DFT results

| Formula | Space group | Functional | Powder d [pm/V] | Largest d with pump and harmonic polarised alike [pm/V] | Miller ratio [pm/V] |
|---|---|---|---|---|---|
| orthorhombic Li3SbS3 | Pna21 | DFT-r2SCAN | 2.32 | 3.89 | 0.035 |